DFT results

r²SCAN+U gives BaFeF4 (Cmc21, no. 36) a bulk modulus B_0 of 59 GPa.
Experiment gives TlTbSe2 (monoclinic) a density of 7.22 g/cm³ (X-ray). rev-vdW-DF2 gives TlTbSe2 (R-3m, no. 166) a ρ_calc of 7.50 g/cm^3 and a formation energy ΔE_cp relative to the most competing phases of -44 meV atom⁻¹.
HSE06+D3 gives Pb18MnTiO22 (I4, no. 79) (remark: the magnetic order is undecided) a total magnetic moment per atom of 0.1 μB/atom.
r²SCAN gives a dilute Au impurity in epsilon-Ag3Sn a solution energy of Au of -0.20 eV, a dissolution energy of gold at saturation of 0.09 eV, a relaxation volume of the Au solute of -6.5 Å³ and an E_bind(Au–vac) of -0.10 eV.
r²SCAN+U predicts that HfNb8Mo7O32 (Fmm2, no. 42) has a formation energy of -2.7 eV atom⁻¹.
r²SCAN+rVV10 predicts that Rb2SbBr5 (I4mm, no. 107) has a V/N of 36 A^3/atom.
r²SCAN gives interstitial P in FeCo4Ga (C2/m) an effective volume of one added phosphorus atom of 17.6 Å³ and a net cell magnetic moment change ΔM for one added P atom of -1.93 Bohr magnetons.
HSE06 predicts that MgHgZn2S4 (I-4, no. 82) has a calculated band-gap energy of 2.6 eV.
r²SCAN predicts that Au2InGa(11-2) surface (P21/m, no. 11) has a surface energy of 0.5 J/m^2.
HSE06 gives chalcopyrite CuBSe2 (I-42d, no. 122) a calculated band-gap energy of 2.4 eV.
r²SCAN gives Ti47In16Sn (Cm, no. 8) a formation energy of -0.2 eV atom⁻¹.
r²SCAN predicts that LaIrSi(201) surface (P213, no. 198) has a vacuum work function of 3.5 eV.
r²SCAN gives KV3O7 (C2/m, no. 12) a bulk modulus B_0 of 73 GPa.
G₀W₀@HSE06 predicts that HgIn4As4Se (R3m) (start: HSE06) has a lowest direct QP gap from one-shot GW starting from HSE06 of 0.49 eV and a difference between the lowest direct and fundamental band gaps (E_dir − E_g) from G₀W₀ on top of HSE06 of 0.00 eV.
HSE06, as a correction to r²SCAN+U+rVV10 predicts that the (100) surface of Ca2Mn3O8 (C2/m) has an ionization energy (HSE06) of 3.90 eV and a HSE06 electron affinity of 0.53 eV.
r²SCAN predicts that Cu2Se3 (Fdd2, no. 43) has a total magnetic moment per atom of 0.0 μB/atom.
r²SCAN+rVV10 gives Y5Ge3N(0001) surface (P63/mcm, no. 193) a surface energy of 1.5 J/m^2.
r²SCAN predicts that Ag2Al3 (Immm, no. 71) has a formation energy of 0.0 eV atom⁻¹.
the Bethe-Salpeter equation (on r²SCAN's bands, from HSE06's gap) gives Al2SeS2 (I41md, no. 109) (gap: HSE06) an excitation energy of the lowest bright exciton (using the HSE06 band gap) of 3.60 eV.
HSE06 predicts that Sm3GaO6 (Cmc21) has a ρ_calc of 7.20 g/cm^3 and a formation energy ΔE_cp relative to the most competing phases of -13 meV atom⁻¹.
r²SCAN gives ThCo2Ni3 (P6/mmm, no. 191) a maximum on-site magnetic moment of 1.46 Bohr magnetons, a magnetic polarization J of 0.50 T, an absolute spin polarisation at the Fermi level of 58 % and an energy of the lowest non-ferromagnetic order relative to the ferromagnetic state of 23 meV per magnetic atom.
r²SCAN gives the (0001) surface of Mg3Ag4In (R-3m) a vacuum work function of 4.3 eV.
the study of doping limits (r²SCAN+rVV10, against HSE06's band edges) gives Bi2OSe2 (P4/nmm, no. 129) an n-type Fermi-level limit below E_C of 0.03 eV and a p-type pinning level E_pin − E_VBM of 0.11 eV.
r²SCAN predicts that NaLiAg2Ge2 (Imm2, no. 44) has a formation energy of -0.1 eV atom⁻¹.